DFT results

beta-trisilicon tetranitride, point defect Ta_i, most stable geometry for each charge state | DD-r²SCAN (remark: the supercell may bias an open shell's anisotropy; not checked against measurements) | lowest principal value of the force dipole tensor at defect charge q = 0 (positive when it dilates the crystal): 1.2 eV | second-largest principal component of the elastic dipole tensor for charge state 0 (positive if the defect expands the lattice): 1.2 eV | largest principal value of the elastic dipole tensor in charge state 0 (positive for lattice expansion): 18.3 eV